DFT results

HfO2 (space group Pca21), N on O's site next to interstitial H, charge -2, at a 4-fold site of O, C1 symmetry, local vibrational mode: the 2nd highest of 3 / DFT (r2SCAN) / harmonic vibrational wavenumber: 1302 1/cm / harmonic vibrational frequency of the deuterated defect (H → D): 943 1/cm
gaseous GeHI, name: iodogermylene / binary-encounter-Bethe (BEB) theory on Hartree-Fock orbitals with an ωB97M-V threshold (remark: not checked against measurements) / peak total electron-impact ionisation cross-section: 9.89 Å² / electron energy at the peak of the ionisation cross section: 51 eV
CH<sub>3</sub>C* + O* → CH<sub>2</sub>C* + OH* on Cu(111) / harmonic transition-state theory on r2SCAN+rVV10//rev-vdW-DF2 (remark: the same calculation in rev-vdW-DF2 missed its lab check on barriers) / common logarithm of the rate constant of the forward reaction in s⁻¹ per site, at 200 °C and unit coverages: 4.2 / common logarithm of the rate constant of the forward reaction in s⁻¹ per site, at 300 °C and unit coverages: 5.6 / common logarithm of the rate constant of the forward reaction in s⁻¹ per site, at 400 °C and unit coverages: 6.7 / log10 of the reverse rate constant in s⁻¹ at 300 °C, per site at unit coverages: 2.0
α-cristobalite SiO2(101) with 4.9 Si-H per nm², etch step (*O)3SiH + HF(g) + NH3(g) → (*O)2SiHF + *OH + NH3(g) (HF breaking the Si-O back bond, with NH3 as the proton's relay), 1.63 nm² cell / HSE06-D3(BJ)//r2SCAN+rVV10 with a CCSD(T) cluster correction (remark: r2SCAN+rVV10 missed its lab check on barriers; a better way to the gas may need less; a higher saddle may lie on the way; the saddle covers only a later part of the step) / overall barrier height (greatest energy of any state above any preceding one, desorption steps included): 0.95 eV
amorphous In-Ga-Zn oxide (In:Ga:Zn = 3:1:1), In atom (neighbours O at 2.09, 2.09, 2.10, 2.16 and 2.21 Å; nearest metal Zn at 3.09 Å; 4.26 Å from the defect) at an O vacancy holding one H (charge 0; as H on metal; the missing O was bonded to 2 In, 1 Ga and 1 Zn; nearest metals In at 2.0 Å, In at 2.1 Å, In at 2.5 Å, Zn at 2.6 Å and Ga at 3.2 Å) / DFT (r2SCAN) (remark: not checked against measurements; a learned potential made the glass; this method's Ga and In couplings were 30 to 70% too small in two measured radicals; the isotropic part lacks core polarization; this form is never the stable one in HSE06) / isotropic hyperfine parameter a for In-115: 42.5 MHz / smallest-magnitude eigenvalue of the In-115 hyperfine matrix: 40.9 MHz / ¹¹⁵In A-tensor principal value (middle by absolute value): 41.2 MHz / principal value of A(¹¹⁵In) with the largest magnitude: 45.4 MHz
α-PdCl2(110), reaction Pd* + 2 Cl* + NH3(g) → Pd vacancy + PdCl2(NH3)(g) at a top Pd atom (originally bonded to 4 Cl), 1.55 nm² cell / RPBE//r2SCAN+rVV10 (remark: not checked against measurements) / energy of the overall reaction per atom removed: 1.07 eV
CH<sub>2</sub> adsorbed on the Mo(110) surface precovered with 7.1 × 10^14 CH<sub>3</sub>/cm², 1.12 nm² cell / rev-vdW-DF2 (remark: this method missed its lab check on clean surfaces; the layer rearranges into a higher form than its reference, and a lower one may exist) / formation energy (reference species: CH<sub>4</sub>(g), H<sub>2</sub>(g)): 0.77 eV / change in adsorption energy relative to the clean surface (positive = weaker binding): 0.53 eV
free-standing 2H-WSe<sub>2</sub> monolayer containing Co_W beside V_Se / r2SCAN+rVV10 (remark: not checked against measurements) / formation energy when neutral (from hcp Co, bcc W and solid Se): 4.56 eV
SiBr<sub>2</sub>N(CH<sub>3</sub>)<sub>2</sub>(ads) → SiBrN(CH<sub>3</sub>)<sub>2</sub>(ads) + Br(ads) on Si-terminated C54-phase TiSi<sub>2</sub>(111) / harmonic transition-state theory on optB88-vdW//rev-vdW-DF2 (remark: the same calculation in rev-vdW-DF2 missed its lab check on barriers) / log10 of the rate constant of the forward reaction in s⁻¹ at 200 °C: 8.3 / log10 of the rate constant of the forward reaction in s⁻¹ at 300 °C: 9.1 / log10 of the rate constant of the forward reaction in s⁻¹ at 400 °C: 9.7 / log10 of the reverse rate constant in s⁻¹ at 300 °C, per site at unit coverages: 10.4
amorphous Al2O3 with 7.2 F per nm², surface Al atom (bonded to F and 4 O, and to N of the adsorbate; 1.7 Å below the adsorbate-free surface's top heavy atom) beside intact adsorbed pyridine, coverage 0.90 per nm² / PBEsol ΔSCF on r2SCAN+rVV10 geometries (remark: its lab check passed, but had no case like this; one small patch, and a learned potential made the glass; the surface is metastable, as it has a lower form; its calibration, in a metal, may not carry over) / Al 2p3/2 core ionization energy (relative to the vacuum level of the surface with no adsorbate, calibrated using one experimental peak): 81.21 eV
β-Si3N4(0001) with 6.0 NH2 and 6.0 NH per nm², reaction N-H* + N-SiH2Cl* → (N)2SiH2* + HCl (later ligand exchange; following N-H* + SiH2Cl2 → N-SiH2Cl* + HCl; the grafted Si is bonded to one NH of the surface), 1.50 nm² cell / HSE06-D3(BJ)//r2SCAN+rVV10 (remark: not checked against measurements; may be largely strain; other bonds change too) / overall reaction energy, products separated: 1.93 eV / ΔE<sub>r</sub> to the adsorbed product state, prior to desorption: 0.85 eV / energy required to desorb the gaseous product: 1.08 eV
anatase TiO<sub>2</sub> (space group I4<sub>1</sub>/amd, tetragonal), point defect Al<sub>Ti</sub>, charge 0, spin 1/2, about Cs symmetry, nucleus: O with 3 Ti at 1.92 to 2.00 Å, 2.72 Å from the atom with the most spin, mean of 2 alike / r2SCAN on HSE06 geometries (remark: a lower, rearranged state exists; in a test radical the isotropic part was over 25% off the all-electron value) / isotropic hyperfine interaction with the oxygen-17 nucleus: -10.7 MHz / ¹⁷O axial hyperfine parameter b with A∥ = a + 2b: -7.90 MHz